Simulation summary

| formula | symmetry | functional | result |
|---|---|---|---|
| monoclinic PdTa2O7 | C2/c, monoclinic | r2SCAN+rVV10 | mean atomic volume 11.3 Å3/atom |
| Sr2ZnSeO6 | R-3 | r²SCAN | total magnetic moment per atom 0.00 Bohr magnetons per atom |